Calculated properties

r2SCAN with a full core hole gives an O atom (neighbours Ga at 1.90 Å (which has 4 O), Ga at 1.96 Å (3 O), Ga at 1.99 Å (4 O); 2.03 Å from the defect) at an O vacancy (charge 0; the missing O was bonded to 2 Ga and 1 Zn; nearest metals Ga at 1.7 Å, Ga at 1.8 Å, Zn at 1.9 Å, Zn at 2.9 Å and Zn at 3.6 Å) in reduced-density amorphous InGaZnO4 (ρ = 5.24 g cm⁻³) (broadening width 1 eV, energies corrected to reproduce the experimental peak in ZnO) (remark: not checked against measurements; a learned potential made the glass) an absorption cross-section at the only O K-edge peak of 1.08 Mb.